Calculated properties

Task: estimate the r2SCAN+D4 result for a neutral antimony vacancy defect (Vac_Sb) (site 8 of 8) in ordered In0.375Ga0.625Sb in #156 (relative to the pure elements, supercell of 48 atoms) (remark: doubtful).
Answer: formation enthalpy 2.0 eV

Q: What does DFT-PBEsol give for RhFe2Ti in #216?
A: The bulk modulus is 213 GPa.

Q: What does WC give for a (010) slab of HgCdBeTe3 in #8 (d_slab = 10.9 Å)?
A: The electron affinity (EA) is 3.9 eV.

Q: What does BEEF-vdW give for a neutral hafnium vacancy defect (Vac_Hf) (site 2 of 2) in Hf2ScCaN4 in #74 (32 atoms per supercell)?
A: The D(E) averaged from about 0.4 eV below to about 0.4 eV above EF is 0.121 states/eV per atom.

Task: estimate the vdW-DF-cx result for a (001) slab of chromium tetraphosphide (approximately 11 Å thick, with As on the outermost P sites).
Answer: net magnetic moment μ 0.2 μB per atom

Q: What does DFT-PBEsol give for a (110) film of MoO2 (about 10 Å thick, with S for the outermost O)?
A: The electron work function is 5.0 eV.

Q: What does DFT-r2SCAN give for ordered Ge0.8125Si0.1875 in #160?
A: The lattice parameter a is 3.977 Å and the c lattice constant is 77.94 Å.

Q: What does DFT (LDA) give for a (100) slab of Ni6RhW in #139 (d_slab = 7.3 Å) (remark: doubtful: it includes the strain energy of another functional's geometry)?
A: The surface energy per unit area is 3.1 J/m^2.

Q: What does DFT-r2SCAN give for AlAu2Zr in #225?
A: The E_form is -0.6 eV atom⁻¹.

Task: estimate the DFT-PBEsol result for Au4Cu2Pd in #123.
Answer: D(E) averaged from about 0.4 eV below to about 0.4 eV above EF 0.298 states/eV per atom and ΔH_mix relative to PdAu6 (P4/mmm) and PdCu6 (P4/mmm) -59.09 meV/atom

Task: estimate the DFT-HSE06 result for a (11-20) slab of CsGeBiBr6 in #149 (d_slab = 10.9 Å).
Answer: calculated direct gap Eg,dir 3.564 eV

Task: estimate the DFT-HSE06 result for a neutral antimony vacancy defect (Vac_Sb) (site 4 of 6) in Al3Ga5As2Sb6 in #6 (32 atoms per supercell).
Answer: calculated energy gap between occupied and unoccupied states 0.000 eV